Calculated properties

Formula & Space group & Case & Method & Theoretical band gap [eV] & experimental value \\
\hline
potassium iodide (KI) & Fm-3m & (0 0 1) surface, d_slab = 10.8 Å & PW91 & 3.92 & bulk KI (rocksalt, Fm-3m): band gap = 6.3 eV (80 K, direct, Γ15(3/2)-Γ1 interband threshold, optical absorption) \\
Cd5 S1 Te4 & Cm & - & PBE+D4 & 0.30 & - \\
ZrSiTe & P4/nmm & - & HSE & 0.00 & - \\
C1 Ge1 Pb2(10-10) surface & P6_3mc & d_slab = 3.6 Å & GGA-PBE & 0.00 & - \\
ceria (CeO2) & Fm-3m & (111) surface, 12.5 Å film & PW91 & 1.96 & bulk CeO2 (Fm-3m): band gap = 3.2 eV (bulk) \\
SnGe2SiO8 & Pm & - & DFT-LDA & 1.77 & - \\
alpha-lead fluoride(0 1 0) surface & - & d_slab = 9.6 Å & LAK & 4.75 & bulk PbF2 (cubic, Fm-3m): band gap = 5.0 eV \\
C1 N4 Si2(0 1 0) surface & P2_1/m & d_slab = 6.9 Å & HSE06@PBE & 2.17 & - \\
sodium nitrite (NaNO2) & Imm2 & (0 1 0) surface, d_slab = 11.0 Å & HSE06@PBE & 3.97 & bulk NaNO2 (Imm2): optical gap = 3.14 eV (293 K) \\
Zn2SeTe & P3m1 & (11-20) surface, 4.1 Å film & HSE06@PBE & 3.61 & bulk ZnSe0.5Te0.5 (alloy, F-43m): band gap = 2.12 eV \\
Cd1 Mg2 O3(10-10) surface & P-3m1 & d_slab = 10.6 Å & revPBE & 0.00 & - \\
1T-tin disulfide & - & atomically thin sheet, 2-layer slab & HSE & 2.33 & SnS2 (P-3m1): band gap = 2.27 eV (monolayer) \\